formula  theory  minimum adatom–Al distance at the TS of the lowest-barrier hop [Å]  adatom height at the transition state of the easiest hop, relative to the clean surface's outermost atom [Å]  adatom spin moment magnitude (Hirshfeld) at the lowest-barrier hopping saddle point [μ_B]
a single Cu adatom on Al(100)  r2SCAN+rVV10  2.32  1.60  0.00